DFT results

Crystal  Space group  Theory  Result
ordered Ta0.5Nb2.5Ir  P-4m2, tetragonal  DFT-r2SCAN  average volume of tantalum atoms by Bader partitioning 15.5 Å3; average volume of niobium atoms by Bader partitioning 14.7 Å3; average volume of iridium atoms by Bader partitioning 23.7 Å3
AgCuF3  P2_1/c, monoclinic  r²SCAN+U  average volume of silver atoms by Bader partitioning 17.8 Å3; average volume of copper atoms by Bader partitioning 9.0 Å3; average volume of fluorine atoms by Bader partitioning 12.1 Å3
Sr3Ge4  Immm, orthorhombic  DFT-r2SCAN  average volume of strontium atoms by Bader partitioning 21.1 Å3; average volume of germanium atoms by Bader partitioning 32.0 Å3
Mg2TiPd9  P4/mmm  DFT-r2SCAN  average volume of magnesium atoms by Bader partitioning 5.4 Å3; average volume of titanium atoms by Bader partitioning 9.5 Å3; average volume of palladium atoms by Bader partitioning 17.8 Å3
Sr6CuAg  P-31c  DFT-r2SCAN  average volume of strontium atoms by Bader partitioning 38.6 Å3; average volume of copper atoms by Bader partitioning 67.8 Å3; average volume of silver atoms by Bader partitioning 68.3 Å3
Sr3GaN3  P63/m  DFT-r2SCAN  average volume of strontium atoms by Bader partitioning 19.5 Å3; average volume of gallium atoms by Bader partitioning 14.7 Å3; average volume of nitrogen atoms by Bader partitioning 20.4 Å3
Y6Mg23Pt  Fm-3m  DFT-r2SCAN  average volume of yttrium atoms by Bader partitioning 21.0 Å3; average volume of magnesium atoms by Bader partitioning 24.7 Å3; average volume of platinum atoms by Bader partitioning 39.5 Å3
Ta2Mn3Sn  P63/mmc  DFT-r2SCAN  average volume of tantalum atoms by Bader partitioning 17.6 Å3; average volume of manganese atoms by Bader partitioning 13.4 Å3; average volume of tin atoms by Bader partitioning 19.6 Å3
C19H17N  P2_1, monoclinic  r²SCAN+rVV10  average volume of carbon atoms by Bader partitioning 10.8 Å3; average volume of hydrogen atoms by Bader partitioning 6.6 Å3; average volume of nitrogen atoms by Bader partitioning 16.1 Å3
RbTiPo2  C2/c, monoclinic  r²SCAN+rVV10  average volume of rubidium atoms by Bader partitioning 31.7 Å3; average volume of titanium atoms by Bader partitioning 14.7 Å3; average volume of polonium atoms by Bader partitioning 57.0 Å3
Ag6ZrF12  R-3, rhombohedral  DFT-r2SCAN  average volume of silver atoms by Bader partitioning 18.4 Å3; average volume of zirconium atoms by Bader partitioning 9.8 Å3; average volume of fluorine atoms by Bader partitioning 14.2 Å3
Ta4GeP  P4/mcc, tetragonal  DFT-r2SCAN  average volume of tantalum atoms by Bader partitioning 15.9 Å3; average volume of germanium atoms by Bader partitioning 17.2 Å3; average volume of phosphorus atoms by Bader partitioning 15.6 Å3
Sr2ScPt4Al3  P-4m2  DFT-r2SCAN  average volume of strontium atoms by Bader partitioning 18.1 Å3; average volume of scandium atoms by Bader partitioning 11.6 Å3; average volume of platinum atoms by Bader partitioning 32.9 Å3; average volume of aluminum atoms by Bader partitioning 8.6 Å3
Cs2RuBr6  Fm-3m  r²SCAN+rVV10  average volume of cesium atoms by Bader partitioning 35.6 Å3; average volume of ruthenium atoms by Bader partitioning 14.0 Å3; average volume of bromine atoms by Bader partitioning 34.9 Å3
Ba3Zn2Ge3  Cmcm, orthorhombic  DFT-r2SCAN  average volume of barium atoms by Bader partitioning 28.2 Å3; average volume of zinc atoms by Bader partitioning 20.3 Å3; average volume of germanium atoms by Bader partitioning 30.9 Å3
WCo5  P-62m, hexagonal  DFT-r2SCAN  average volume of tungsten atoms by Bader partitioning 13.8 Å3; average volume of cobalt atoms by Bader partitioning 10.8 Å3